Calculated properties

crystal; symmetry; case; experiment; method; remark; γ_surf [J m-2]
monoclinic silver bismuth selenide (Ag3BiSe4); C2/m; (001) surface plane; -; r2SCAN meta-GGA; -; 0.40
orthorhombic NbSeS(100) slab; Pnma; -; -; r2SCAN+D4; -; 0.14
monoclinic intermetallic Y3Pd4Ga7(20-1) slab; C2/m; -; -; r2SCAN+rVV10; -; 1.40
triclinic intermetallic W11Al4(-113) slab; P-1; -; -; r2SCAN meta-GGA; -; 2.79
cubic ordered Hg0.25Zn0.75Se(100) slab; P-43m; -; -; r2SCAN+rVV10; -; 0.63
orthorhombic intermetallic SrPd2In5(121) slab; Immm; -; -; r2SCAN meta-GGA; -; 0.75
TaRu5; P-62m; (0001) surface; -; DFT-LDA; -; 2.87
trigonal iron aluminum germanide (Fe3Al2Ge); P-3m1; (11-20) surface plane, spin polarization neglected; -; r2SCAN+rVV10; -; 2.61
VSCl; C2/m; (201) surface; -; r2SCAN+D4; -; 0.27
tetragonal copper nickel manganese oxide (CuNiMnO4); P4_322; (211) surface plane; -; r2SCAN+U; may be polar; 1.40
orthorhombic lead hafnium oxide (PbHfO3); Amm2; (100) surface plane; -; r2SCAN+rVV10; -; 1.19
orthorhombic yttrium zinc nitride (Y3ZnN); Pnma; (001) surface plane; -; r2SCAN meta-GGA; -; 1.38
Hg2GeSe4; I-4; (101) surface; -; r2SCAN+rVV10; may be polar; 0.50
orthorhombic intermetallic Ba2CuSn3(010) slab; Fmmm; -; -; r2SCAN meta-GGA; -; 0.76
monoclinic PbSi7N10(011) slab; Pc; -; -; r2SCAN meta-GGA; may be polar; 2.20
Sr4Ru3O10; Cmce; (100) surface; -; r2SCAN meta-GGA; -; 0.71
CuMgInTe3; Cm; (112) surface; -; r2SCAN+rVV10; -; 0.48
cubic intermetallic FeGa4(100) slab; Im-3m; -; -; r2SCAN meta-GGA; -; 1.31
tetragonal intermetallic Sc2Mg2Ni(105) slab; I4/mmm; spin polarization neglected; -; r2SCAN+rVV10; -; 1.18
monoclinic Cd4SiSe6(100) slab; Cc; -; -; r2SCAN+rVV10; -; 0.45
rhombohedral GeAs2Te4(11-20) slab; R3m; -; -; r2SCAN+rVV10; -; 0.48
tetragonal intermetallic MnPt8(411) slab; I4/mmm; -; -; r2SCAN meta-GGA; -; 1.90
tetragonal Ga2AsSe(211) slab; P4/mmm; -; -; DFT (PBEsol); -; 0.54
Gd2Ni2Zn; Immm; (112) surface; -; r2SCAN meta-GGA; -; 1.22
rhombohedral yttrium bismuth oxide (Y3BiO6); R-3; (10-10) surface plane; -; r2SCAN meta-GGA; -; 0.97
coesite (silicon dioxide); -; (111) surface plane; SiO2 (amorphous, fused silica): mean surface energy 0.3 J/m² (approximate, solid-vapour); r2SCAN meta-GGA; -; 1.94
orthorhombic magnesium zinc sulfide (MgZn2S3); Cmc2_1; (100) surface plane; -; r2SCAN meta-GGA; -; 0.49
HoZr3Ir2; Fd-3m; (100) surface; -; r2SCAN meta-GGA; -; 1.65
hexagonal zirconium aluminum nitride (Zr5Al3N); P6_3/mcm; (10-10) surface plane; -; DFT (PBEsol); -; 1.80
tetragonal intermetallic SmTiPt6(113) slab; P4/mmm; -; -; r2SCAN meta-GGA; -; 1.88
cubic intermetallic TiW(310) slab; Fd-3m; -; -; r2SCAN meta-GGA; -; 2.66
tetragonal strontium copper oxide (SrCu2O2); I4_1/amd; (100) surface plane; -; r2SCAN meta-GGA; -; 0.73